We ran r2SCAN on D03 triiron silicide and found that its electronic density of states near the Fermi level (within about 0.4 eV) is 0.744 states/eV per atom, its spin polarization near EF is -42.61 % and its highest spin magnetic moment among all atomic sites is 2.654 μB. Experiment gives it an ordered moment of 2.3 μB (DO3, for Fe, B site, neutron diffraction).
When a neutral magnesium vacancy in MgAgF4 (magnesium silver fluoride) [P2_1/c, monoclinic] (supercell size: 24 atoms) is calculated with r2SCAN+SOC (remark: doubtful: the average over energy may be far from the value at the Fermi level itself, and can even change the other way), the electronic density of states near the Fermi level (within about 0.4 eV) is 0.331 states/eV per atom.
When a (100) slab of ordered In0.6Ga0.4P [C2, monoclinic] (9.0 Å thick layer) is calculated with PBEsol, the electron affinity is 3.6 eV.
When CsCuSe4 (cesium copper selenide) [P2_12_12_1, orthorhombic] is calculated with HSE06, the calculated maximum gap around the Fermi energy is 1.474 eV and the calculated gap between the highest occupied and lowest unoccupied levels is 1.474 eV.
When Fe26Ir [Fm-3m] is calculated with r2SCAN, the electronic density of states near the Fermi level (within about 0.4 eV) is 0.854 states/eV per atom, the spin polarization near EF is -58.96 % and the highest spin magnetic moment among all atomic sites is 2.679 μB.
We ran r2SCAN on a neutral rhodium vacancy in AgRhF4 (silver rhodium fluoride) [P2_1/c, monoclinic] (supercell size: 24 atoms) and found that its highest spin magnetic moment among all atomic sites is 0.445 μB.
We ran optB88-vdW on Ta2WMoS8 [P3m1] and found that its electronic density of states near the Fermi level (within about 0.4 eV) is 0.332 states/eV per atom.
We ran r2SCAN on Sr4Pt2Cd6AlGa7 [I-42m, tetragonal] and found that its V/N is 23 Å3/atom.
We ran PBEsol on a (010) slab of Ca2ScOsO6 (calcium scandium osmium oxide) [P2_1/c, monoclinic] (5.6 Å thick layer) (remark: not the ground state) and found that its net spin moment is 0.3 Bohr magnetons per atom.
When a 2D sheet of VSe5 (vanadium selenide) [Cmcm, orthorhombic] (1L) is calculated with rVV10, the cleaving energy is 0.3 J m-2.
When HfZr2Rh3 [Immm] is calculated with HSE06, the electronic density of states near the Fermi level (within about 0.2 eV) is 0.341 states/eV per atom.
We ran TM on a neutral iron-on-platinum antisite in FePtPd2Ni4 intermetallic [Pmmm, orthorhombic] (32-atom cell, μi = μi(pure element)) (remark: doubtful: it includes the strain energy of another functional's geometry) and found that its defect formation enthalpy ΔHf is -0.1 eV.
We ran LDA on a (010) slab of Ag2In2GeO6 [C2/m, monoclinic] (9.5 Å thick layer) and found that its ionisation energy is 5.0 eV.
We ran r2SCAN on a (100) slab of Gd2B3C2 [Cmmm, orthorhombic] (8.5 Å thick layer) and found that its electronic density of states near the Fermi level (within about 0.2 eV) is 0.301 states/eV per atom, its spin polarization near EF is 7.89 % and its highest spin magnetic moment among all atomic sites is 7.130 μB.
When Pb2ZrSnO6 (lead zirconium tin oxide) [R3, rhombohedral] is calculated with mBJ, the average electron effective mass is 0.41 m_e.
When a substitutional antimony impurity at the sulfur site (site 7 of 7) in Nb2W2S7Se [P3m1, trigonal] (14.3% Sb doping) is calculated with r2SCAN+D3(BJ), the electronic density of states near the Fermi level (within about 0.4 eV) is 0.298 states/eV per atom.